DFT results

Q: What does an independent-particle absorption spectrum with spin-orbit coupling (PBE, with HSE06's shift) give for alpha-B3BiO6 (C2, No. 5) (gap: HSE06, wavelength: 589, thickness: 500)?
A: The Abbe number including spin–orbit coupling is 34.4.

Q: What does an independent-particle absorption spectrum with spin-orbit coupling (PBE, with HSE06's shift) give for CO3Pb (R3m, No. 160) (gap: HSE06, wavelength: 589, thickness: 500)?
A: The Abbe number including spin–orbit coupling is 26.4.